First-principles data

Q: What does r2SCAN on HSE06 geometries give for a Si-for-Zr substitution paired with a Si-for-Zr substitution in monoclinic zirconia (P21/c, #14) (charge -1, spin 1/2, about C1 symmetry, nucleus: Zr with 7 O at 2.08 to 2.46 Å, with the most spin) (remark: not checked against measurements; this charge is never the stable one)?
A: The e²qQ/h (⁹¹Zr) is -30.3 MHz.